DFT results

Within ωB97X-D3(BJ), gaseous PdCpH⁻ (doublet, anion of: (cyclopentadienyl)hydridopalladium) is found to have a distance from the Pd centre to the nearest ligand C atom of 2.442 Å, a largest Pd–C separation between centre and ligand of 2.668 Å, a centre-to-ligand Pd–H distance of 1.606 Å and a ∠Cp–Pd–H of 146 degrees.